compound, system, theory, zero-point energy correction to the activation energy from the adsorbed state [eV], "change in the transition-state energy on including ZPE, versus separated reactants [eV]", zero-point vibrational energy (ZPVE) correction to the adsorption energy of the reactant before it reacts [eV], zero-point energy correction to the reaction energy from the separated reactants to the separated products [eV]
Si(110) surface with every top-layer Si atom singly H-terminated, "reaction Si-H* + HfCl4 → Si-HfCl3* + HCl (ligand exchange on a hydrogen-ended surface), surface cell area 1.25 nm²", r2SCAN+rVV10, -0.04, -0.03, 0.01, -0.04